Crystal & Case & Functional & Remark & Result \\
\hline
V_O+NH near the interface of amorphous HfO$_{2}$ on amorphous In$_{2}$O$_{3}$ & within non-crystalline In$_{2}$O$_{3}$, 1.3 Å from interface no. 1 & HISS & one site in one model; the glass itself may hold the carrier; the passivant doesn't stay bonded at the defect; includes a wider rearrangement of the stack; the same calculation in HSE06 missed its lab check & (+4/0) charge transition level above the a-In$_{2}$O$_{3}$ VBM 2.39 eV \\
bare Ge(100), with buckled dimers (p(2×2)) & reaction HfCl4 → HfCl3* + Cl* (dissociative adsorption), 1.28 nm² cell & transition-state theory on HSE06-D3(BJ)//r2SCAN+rVV10 & r2SCAN+rVV10 missed its lab check on barriers & log10 of the rate constant in s⁻¹ from the adsorbed state at 100 °C 10.6; log10 of the rate constant in s⁻¹ from the adsorbed state at 200 °C 11.1; log10 of the rate constant in s⁻¹ from the adsorbed state at 300 °C 11.3; log10 of the rate constant in s⁻¹ from the adsorbed state at 400 °C 11.5 \\